Crystal; Case; Method; Remark; Result
gas-phase reaction AlH3(OMe2) → AlH3 + Me2O; -; a collision-limit estimate on CCSD(T)//PBE0-D3(BJ); not checked against measurements; "log10 of the upper-bound first-order rate constant (s⁻¹) in the high-pressure limit at 200 °C 6.0; log10 of the upper-bound first-order rate constant (s⁻¹) in the high-pressure limit at 300 °C 7.8; log10 of the upper-bound first-order rate constant (s⁻¹) in the high-pressure limit at 400 °C 9.1"
Si2H6(a) → SiH3SiH2(a) + H(a) on the Ru(0001) surface with a preadsorbed oxygen density of 5.9 atoms/nm²; periodic surface cell of 1.02 square nanometres; rev-vdW-DF2; "this method missed its lab check on clean surfaces' barriers; an adsorbate has partly split; it may split as it lands"; forward activation barrier from the adsorbed reactant 0.04 eV